Calculations on monoclinic HgCd2Se3 [Cc, No. 9] with r²SCAN+rVV10 yield a formation energy from the elements of -0.6 eV per atom.

Calculations on tetragonal Mg36Ir17Au [P4/mmm, No. 123] with r²SCAN yield a calculated band gap E_g of 0.0 eV.

Calculations on Cs3TlBi2 [Ibam] with r²SCAN+rVV10 yield a cell volume per atom of 49 A^3/atom.

With r²SCAN, we obtain for rhombohedral Ti5Ga2C3 [R-3m, No. 166] a magnetic moment of 0.0 μ_B/atom.

With r²SCAN, we obtain for Ba2NbS4 [I4/mmm] a formation energy from the elements of -1.9 eV per atom.

With r²SCAN, we obtain for hexagonal ZrNiIr [P63/mmc, No. 194] an incompressibility of 221 GPa.

With r²SCAN, we obtain for Sc3Te2Se2 [C2/m] a modulus of rigidity of 34 GPa and a tensile modulus of 86 GPa.

With r²SCAN, we obtain for trigonal Hf2Zr3N4 [P-3m1, No. 164] an elongation of the Wulff shape of 1.03, a flatness of the equilibrium crystal habit of 1, a surface area fraction of the dominant form on the equilibrium crystal shape of 91 %, an average surface energy of the equilibrium crystal shape of 1.673 J/m2, a formation energy of a 5-nanometer particle of -1.551 eV per atom and a sphericity of the Wulff shape of 0.83.

Calculations on monoclinic Cs2SiB4O9 [C2, No. 5] (start: r²SCAN) with G0W0@r²SCAN yield a minimum direct gap from r²SCAN-based G₀W₀ of 8.02 eV and a difference between the direct and fundamental band gaps (G0W0 from r2SCAN) of 0.00 eV.

With r²SCAN, we obtain for the (10-10) surface of Gd2Sn [P63/mmc] a surface energy per unit area of 1.0 J/m2.

With r²SCAN, we obtain for TiV2 [I4/mmm] a largest atom-resolved magnetic moment of 1.78 μB, a μ_0M_s of 0.00 T, a spin polarization ratio at the Fermi energy (absolute value) of 0.00 % and an energetic preference for ferromagnetism over the lowest-lying alternative ordering of -99 meV per magnetic atom.

With r²SCAN, we obtain for an isolated Cu impurity in orthorhombic Ru5Si3 [Pbam, No. 55] a copper heat of solution of 0.21 eV, a dissolution energy of copper at saturation of 0.21 eV, a volume change per Cu solute atom of -1.5 Å3 and an enthalpy of solution at saturation relative to that from the pure element of 0.00 eV.

With r²SCAN+rVV10, without spin-orbit coupling, averaged at 300 K, over all directions, we obtain for monoclinic BiScO4 [P2/c, No. 13] an average effective mass of holes of 2.98 m_0.

Calculations on BeSnP2 [I-42d] with HSE06 yield a magnetic moment of 0.0 μ_B/atom.

Calculations on the (110) face of orthorhombic Pd2B [Pnnm, No. 58] with RPBE yield a ΔE_H (RPBE) of -0.14 eV, an OH adsorption energy (RPBE) of -0.41 eV and a DFT-RPBE adsorption energy of atomic hydrogen minus that of OH of 0.27 eV.

With r²SCAN, we obtain for cubic ordered MgTe0.75Se0.25 [Pm-3m, No. 221] a modulus of rigidity of 36 GPa and a tensile modulus of 88 GPa.

Calculations on the (10-10) face of hexagonal ZrSbH [P-6m2, No. 187] with r²SCAN yield a surface energy per unit area of 1.4 J/m2.

With r²SCAN, we obtain for TiMn6Al5 [Immm] a crystallographic density D_x of 4.97 g/cm3, an energy relative to competing phases of 16 meV/atom, an atomisation energy per atom of 3.81 eV per atom and a DOS(E_F) of 0.46 per eV per atom.

Calculations on the (100) face of cubic Ba4Bi3 [I-43d, No. 220] with RPBE (remark: on (100), with the saddle 0.26 eV below the gas) yield a DFT-RPBE H2O dissociation barrier starting from the gas-phase molecule of 0.00 eV.

Calculations on the (11-21) face of hexagonal YCuIn [P-62m, No. 189] with r²SCAN yield a r2SCAN molecular adsorption energy of CO2 of -2.34 eV.

With r²SCAN+rVV10, we obtain for the (100) face of tetragonal Ag2HgGeSe4 [I-4, No. 82] a surface energy per unit area of 0.4 J/m2.

Calculations on 2H-molybdenum(IV) telluride with optB86b-vdW yield a magnetic moment of 0.0 μ_B/atom.

Calculations on Zr4FeZn3 [Im-3m] with r²SCAN yield a formation energy from the elements of -0.2 eV per atom.

With r²SCAN, we obtain for the (103) surface of TaAs [I41md] (remark: on the As side of (103), nearest to Ta) a r2SCAN H2* dissociation barrier of 0.22 eV, an energy barrier for dissociating gaseous H2 on the surface (r²SCAN) of 0.14 eV, a final-state energy for H2 dissociation onto adjacent sites (r2SCAN) of -0.51 eV and a TS energy for H2 bond scission calculated with the r2SCAN meta-GGA of 0.14 eV.

Calculations on Ca on Al's site in Al17O21N3 [P1] with the study of a defect (r²SCAN, along one configuration coordinate) yield a defect luminescence FWHM at 300 K of 0.76 eV and a Huang–Rhys parameter S of the defect center of 13.2.

Calculations on tetragonal La2MgBi2 [I4/mmm, No. 139] with r²SCAN yield a cell volume per atom of 33 A^3/atom.

With r²SCAN, we obtain for TaO [Pm-3m] a modulus of rigidity of 180 GPa and a tensile modulus of 446 GPa.

With r²SCAN, we obtain for the (113) face of tetragonal Fe3Pd13 [P4/mmm, No. 123] a surface energy per unit area of 1.7 J/m2.

Calculations on hexagonal Sc2Co3Ir [P63/mmc, No. 194] with r²SCAN yield a modulus of rigidity of 57 GPa and a tensile modulus of 153 GPa.

With r²SCAN+D4, we obtain for Ta3Te4Se2 [C2/m] a cell volume per atom of 26 A^3/atom.

With r²SCAN+rVV10, we obtain for the (211) face of chalcopyrite zinc tin diarsenide a surface energy per unit area of 0.8 J/m2.

Calculations on cubic Li2AgSn [F-43m, No. 216] with r²SCAN yield a crystallographic density D_x of 5.70 g/cm3, an energy relative to competing phases of -28 meV/atom, an atomisation energy per atom of 2.69 eV per atom and a DOS(E_F) of 0.26 per eV per atom.